According to DFT (r2SCAN), YOsAl (Imma, no. 74) has a mean atomic volume of 18.3 Å³/atom.
At the DFT (r2SCAN) level, ZnGaF3 (R-3c, no. 167) shows a formation energy from the elements of -2.14 eV/atom.
At the DFT (r2SCAN) level, VCu (P21/m, no. 11) (non-spin-polarized) shows a density of 7.69 g/cm3, an atomization energy per atom of 4.27 eV/atom and a D(EF) of 0.943 per eV per atom.
At the r2SCAN+U+rVV10 level, Fe3O3(OH)3·H2O (P1) shows a formation energy from the elements of -1.39 eV/atom.
At the r2SCAN+rVV10 level, YMoSbO7 (P-1, no. 2) shows a formation energy from the elements of -2.46 eV/atom.
At the r2SCAN+rVV10 level, Nb3P4 (C2, no. 5) shows a density of 5.33 g/cm3, an energy above the lowest-energy combination of other phases of 366 meV atom⁻¹, an atomization energy per atom of 5.55 eV/atom and a D(EF) of 0.67 per eV per atom.
At the r2SCAN+rVV10 level, NaAl(CO3)2·10H2O (P-1, no. 2) shows a formation energy from the elements of -1.32 eV/atom.
At the DFT (r2SCAN) level, Re3OsN (P-6m2, no. 187) shows a mean atomic volume of 12.6 Å³/atom.
According to r2SCAN+DMFT at 600 K, paramagnetic, lammerite (copper(II) orthoarsenate) has a maximum instantaneous local moment along a single axis (DMFT) of 0.94 μB and a maximum persistent local magnetic moment along one axis in the paramagnetic state (DMFT) of 0.87 μB.
According to DFT (r2SCAN), Y6FeNi (110) (P21/m, no. 11) has a surface energy of 1.12 J/m^2.
According to DFT (r2SCAN), YTaN (Pmmn) has a density of 9.85 g/cm3, an energy above the lowest-energy combination of other phases of 64 meV atom⁻¹, an atomization energy per atom of 6.87 eV/atom and a D(EF) of 0.48 per eV per atom.
According to r2SCAN+rVV10, AlCO4 (P-1) has a density of 2.51 g/cm3, an energy above the lowest-energy combination of other phases of 57 meV atom⁻¹ and an atomization energy per atom of 5.85 eV/atom.
At the DFT (r2SCAN) level, Nb3O7 (I4/mmm, no. 139) shows a mean atomic volume of 14.0 Å³/atom.
At the r2SCAN+U level, Li2FeO3 (P21/c, no. 14) shows a net magnetic moment μ of 0.00 Bohr magnetons per atom.
At the DFT (r2SCAN) level, Mn2Al3 (P4132, no. 213) shows a bulk modulus B of 85 GPa.
According to hybrid DFT (HSE06), LiScGeS4 (P4122, no. 91) has a calculated lowest direct bandgap of 2.03 eV.
At the HSE06+D3 level, HfWO5 (P-1) shows a mean atomic volume of 11.9 Å³/atom.
At the diffusion Monte Carlo on cohesion (with LDA's fixed nodes, against r2SCAN+rVV10) level, BeB12N2 (R-3m, no. 166) shows a DMC correction to the cohesive energy of -0.26 eV/atom.
At the r2SCAN+rVV10 level, RbOCN (Pbcm) shows a mean atomic volume of 17.6 Å³/atom.
According to DFT (r2SCAN), Cu3Sn (150) (Cmcm, no. 63) has a surface energy of 1.02 J/m^2.
At the DFT (r2SCAN) level, MnAuSi2 (C2/m, no. 12) shows a density of 9.48 g/cm3, an energy above the lowest-energy combination of other phases of 59 meV atom⁻¹, an atomization energy per atom of 4.14 eV/atom and a D(EF) of 0.20 per eV per atom.
According to DFT (r2SCAN), Co7NiPt2 (P4/mmm, no. 123) has a density of 12.00 g/cm3, an energy above the lowest-energy combination of other phases of 92 meV atom⁻¹, an atomization energy per atom of 4.92 eV/atom and a D(EF) of 0.88 per eV per atom.
According to DFT (r2SCAN), NaFe4Sb12 (R3) has a formation energy from the elements of 0.22 eV/atom.
According to DFT (r2SCAN), LiFe4N4 (100) (P-4, no. 81) has a vacuum work function of 3.57 eV.
According to DFT (r2SCAN), FeBeSi2 (I-4m2, no. 119) has a net magnetic moment μ of 0.00 Bohr magnetons per atom.
At the DFT (r2SCAN) level, seifertite (silicon(IV) oxide) (Pbcn, no. 60) shows a shear elastic modulus of 237 GPa and an elastic modulus of 573 GPa. As measured, SiO2 (amorphous) has a shear modulus of 30 GPa (288 K, fibre) and a Young's modulus of 73 GPa (bulk).
According to r2SCAN+rVV10, FeAuTe2 (I-42d, no. 122) has a formation energy from the elements of 0.03 eV/atom.
At the r2SCAN+rVV10 level, Bi6Sb4Se15 (0001) (P-3, no. 147) shows a surface energy of 0.10 J/m^2.
According to a learned potential, on a structure that the potential relaxed and DFT didn't, Zr3TaTc4C4 (Pma2, no. 28) has a volume after relaxation with a machine-learning interatomic potential instead of DFT of 13.12 Å³/atom, an energy of formation ΔEf from a machine-learned interatomic potential at the geometry optimized with that potential rather than DFT of -0.563 eV/atom and a MLP-predicted formation energy with respect to competing phases for a structure relaxed by the MLP only, without DFT of 102 meV atom⁻¹.
According to r2SCAN+rVV10, Sr2AuHg (Fm-3m, no. 225) has a shear elastic modulus of 17 GPa and an elastic modulus of 45 GPa.
According to DFT (r2SCAN), CoPd3Be4 (Im-3m, no. 229) (non-spin-polarized) has a density of 8.22 g/cm3, an atomization energy per atom of 4.50 eV/atom and a D(EF) of 0.137 per eV per atom.
According to r2SCAN+U, BaLaMgF7 (P-1) (no spin) has a formation energy from the elements of -4.21 eV/atom.